With r²SCAN, we obtain for Cr3B2 [P4/mbm] an incompressibility of 249 GPa.

Calculations on the lead palladium chromium oxide Pb7PdCr8O32 [P1] with r²SCAN yield an average volume per atom of 15 A^3/atom.

With r2SCAN+rVV10, we obtain for the sodium silver chloride Na4AgCl6 [Cc] an average volume per atom of 23 A^3/atom.

Calculations on PdGeTe3 [R-3m] with r2SCAN+rVV10 yield an average volume per atom of 26 A^3/atom.

Calculations on La2Pd2O7 [Fd-3m] with r²SCAN yield an average volume per atom of 13 A^3/atom.

With r²SCAN, we obtain for the V-Mn-Au compound VMnAu2 [P4mm] a G of 46 GPa and a Young's modulus of elasticity of 124 GPa.

With r²SCAN, we obtain for a (0 1 0)-oriented surface of K-Ni-In compound KNiIn4 [Cmcm] (another cut, no spin) a surface formation energy of 0.6 J m-2.

With HSE06, we obtain for the strontium iridium oxide SrIrO4 [Pnma] a computed energy gap of 1.4 eV.

Calculations on the scandium vanadium oxide Sc7V9O24 [P1] with r2SCAN+U yield an incompressibility of 196 GPa.

Calculations on Bi3RhNb11WO36 [P1] with r²SCAN yield an incompressibility of 78 GPa.

With r²SCAN, we obtain for Ba6CaNi2W3O18 [P-3m1] an incompressibility of 117 GPa.

Calculations on a (11-21)-oriented surface of zirconium rhenium silicide ZrReSi [P-62m] with r²SCAN yield a surface formation energy of 2.6 J m-2.